When ZrMo2SiC4 [P3m1, no. 156] (+1% (11-20) biaxial strain) is calculated with PET-OMAD-S (machine-learned potential), the strain-induced change in total energy is 2.102 meV atom⁻¹ and the mean in-plane stress (negative in compression) is 2.708 GPa.
When lead mercury selenide (Pb5HgSe6) [C2/m, no. 12] ((001)-plane biaxial strain: +1.5%, cell clamped out of plane) is calculated with PET-OMAD-S (machine-learned potential), the strain-induced change in total energy is 4.029 meV atom⁻¹ and the mean in-plane stress (negative in compression) is 1.509 GPa.
When TiSiC2 [P63mc] (-0.75% uniaxial strain along [11-20]) is calculated with DFT-r2SCAN, the strain-induced change in total energy is 0.649 meV atom⁻¹ and the applied uniaxial stress (σ > 0 for tension) is -2.313 GPa.
We ran GFN1-xTB (tight binding) on Rh7Al intermetallic [Fm-3m, no. 225] (-1.5% (001) biaxial strain) and found that its strain-induced change in total energy is 5.730 meV atom⁻¹ and its mean in-plane stress (negative in compression) is -4.814 GPa.
When monoclinic gallium(III) selenide (applied [100]–[010] shear of +5.4%) is calculated with PET-OMat-S (machine-learned potential), the strain-induced change in total energy is 5.061 meV atom⁻¹ and the shear component of the stress tensor is 1.155 GPa.
When Sn6Ge5Si [P3m1, no. 156] (-1.6% (0001) biaxial strain) is calculated with SevenNet-l3i5 (machine-learned potential), the strain-induced change in total energy is 3.300 meV atom⁻¹ and the mean in-plane stress (negative in compression) is -1.127 GPa.
We ran MACE-MPA-0 (machine-learned potential) on Fe4Co2PdNi intermetallic [P4mm, no. 99] (ε_[110] = -1%, uniaxial) (remark: doubtful: it relaxed to a cell whose proportions differ from the given one's by over 8%) and found that its strain-induced change in total energy is 0.350 meV atom⁻¹ and its applied uniaxial stress (σ > 0 for tension) is -0.884 GPa.
We ran PET-OMAD-S+D3(BJ) (machine-learned potential) on scandium tungsten oxide (Sc6WO12) [R-3, no. 148] (+2.4% (0001) biaxial strain) and found that its strain-induced change in total energy is 12.30 meV atom⁻¹ and its mean in-plane stress (negative in compression) is 7.101 GPa.
When CuPN2 [I-42d] (-0.8% biaxial strain in the (100) plane) is calculated with DFT-r2SCAN, the strain-induced change in total energy is 1.483 meV atom⁻¹ and the mean in-plane stress (negative in compression) is -2.820 GPa.
We ran MACE-MPA-0 (machine-learned potential) on ordered Sn0.1Ge0.3Si0.6 [Imm2, no. 44] (applied [001]–[010] shear of +1.5%) and found that its strain-induced change in total energy is 0.606 meV atom⁻¹ and its shear component of the stress tensor is 0.578 GPa.
We ran SevenNet-0+D3(BJ) (machine-learned potential) on B2S2O9 [C2, no. 5] ((001)-plane biaxial strain: +1.5%, cell clamped out of plane) and found that its strain-induced change in total energy is 2.316 meV atom⁻¹ and its mean in-plane stress (negative in compression) is 2.202 GPa.
We ran PET-OMat-S+D3(BJ) (machine-learned potential) on 87R-silicon carbide (+2.4% (11-20) biaxial strain) and found that its strain-induced change in total energy is 19.53 meV atom⁻¹ and its mean in-plane stress (negative in compression) is 12.28 GPa.
When B1 gallium nitride (-1.5% (110) biaxial strain) is calculated with DFT-PBEsol, the strain-induced change in total energy is 7.324 meV atom⁻¹ and the mean in-plane stress (negative in compression) is -8.495 GPa.
We ran SevenNet-l3i5 (machine-learned potential) on Sc2W2BC2 [P1, no. 1] (-0.8% (001) biaxial strain) and found that its strain-induced change in total energy is 1.803 meV atom⁻¹ and its mean in-plane stress (negative in compression) is -2.700 GPa.
When Ni3In4Sn intermetallic [P4mm, no. 99] (+2.25% strain along the [110] axis, no transverse cell relaxation) is calculated with DFT-PBEsol, the strain-induced change in total energy is 3.540 meV atom⁻¹ and the applied uniaxial stress (σ > 0 for tension) is 2.885 GPa.
When W6Ni7 intermetallic [R-3m, no. 166] ((0001)-plane biaxial strain: +1.5%, cell clamped out of plane) is calculated with PET-OMat-S (machine-learned potential), the strain-induced change in total energy is 10.37 meV atom⁻¹ and the mean in-plane stress (negative in compression) is 8.256 GPa.
When ordered Hf0.2Ti0.8S2 [P-3m1, no. 164] (+3% (0001) biaxial strain) is calculated with rev-vdW-DF2, the strain-induced change in total energy is 16.90 meV atom⁻¹ and the mean in-plane stress (negative in compression) is 4.512 GPa.
We ran MACE-MPA-0 (machine-learned potential) on Ir3CuAl6 intermetallic [P3m1, no. 156] (+1% (0001) biaxial strain) and found that its strain-induced change in total energy is 2.988 meV atom⁻¹ and its mean in-plane stress (negative in compression) is 3.020 GPa.
When Co2Pd2Ni3 intermetallic [Cm, no. 8] (applied [010]–[100] shear of +1.5%) is calculated with MACE-MPA-0 (machine-learned potential), the strain-induced change in total energy is 1.032 meV atom⁻¹ and the shear component of the stress tensor is 1.780 GPa.
We ran SevenNet-l3i5 (machine-learned potential) on PtMn [P4/mmm] (+1.5% uniaxial strain along [100]) and found that its strain-induced change in total energy is 0.591 meV atom⁻¹ and its applied uniaxial stress (σ > 0 for tension) is 0.789 GPa.
We ran optPBE-vdW on Cu2ZnGeTe4 [I-4] (+1% uniaxial strain along [001]) and found that its strain-induced change in total energy is 0.313 meV atom⁻¹ and its applied uniaxial stress (σ > 0 for tension) is 0.379 GPa.
When Cs2KSnOF5 [I4mm] (-2.4% uniaxial strain along [110]) is calculated with DFT-r2SCAN, the strain-induced change in total energy is 2.954 meV atom⁻¹ and the applied uniaxial stress (σ > 0 for tension) is -1.853 GPa.
We ran rev-vdW-DF2 on ordered Sn0.5Ge0.5S0.5Se1.5 [P3m1, no. 156] (+0.8% (0001) biaxial strain) and found that its strain-induced change in total energy is 1.000 meV atom⁻¹ and its mean in-plane stress (negative in compression) is 0.861 GPa.
We ran DFT-PBEsol on La7YO12 [Pm] (+1.6% biaxial strain in the (001) plane) and found that its strain-induced change in total energy is 4.731 meV atom⁻¹ and its mean in-plane stress (negative in compression) is 3.203 GPa.
We ran PET-OMat-S (machine-learned potential) on ordered Rb0.5K0.5ClF6 [R-3, no. 148] ((11-20)-plane biaxial strain: +2%, cell clamped out of plane) and found that its strain-induced change in total energy is 1.229 meV atom⁻¹ and its mean in-plane stress (negative in compression) is 0.590 GPa.
We ran EAM (force field) on Fe3Pt2Pd3 [P-4m2] (+3% biaxial strain in the (001) plane) and found that its strain-induced change in total energy is 8.982 meV atom⁻¹ and its mean in-plane stress (negative in compression) is 3.060 GPa.
When Cd5ZnS2Te4 [Cm, no. 8] ((001)-plane biaxial strain: +3%, cell clamped out of plane) is calculated with Stillinger-Weber (force field), the strain-induced change in total energy is 19.31 meV atom⁻¹ and the mean in-plane stress (negative in compression) is 3.304 GPa.
We ran EAM (force field) on AuCu I ((100)-plane biaxial strain: -4.5%, cell clamped out of plane) and found that its strain-induced change in total energy is 104.4 meV atom⁻¹ and its mean in-plane stress (negative in compression) is -31.40 GPa.
When NbAs [I41md] (+2.25% shear strain between [001] and [110]) is calculated with r²SCAN-L, the strain-induced change in total energy is 2.150 meV atom⁻¹ and the shear component of the stress tensor is 1.725 GPa.
When PdS2 (palladium disulfide) [Pnnm, no. 58] (+1.2% (100) biaxial strain) is calculated with SevenNet-l3i5 (machine-learned potential), the strain-induced change in total energy is 2.120 meV atom⁻¹ and the mean in-plane stress (negative in compression) is 1.550 GPa.
When AlGaTe2 [P4/nmm] (-1% biaxial strain in the (001) plane) is calculated with DFT-HSE06, the strain-induced change in total energy is 1.636 meV atom⁻¹ and the mean in-plane stress (negative in compression) is -1.315 GPa.
We ran EAM (force field) on Fe2Co2Cu5Au3 intermetallic [Cm, no. 8] (-1.5% (001) biaxial strain) and found that its strain-induced change in total energy is 1.206 meV atom⁻¹ and its mean in-plane stress (negative in compression) is -1.075 GPa.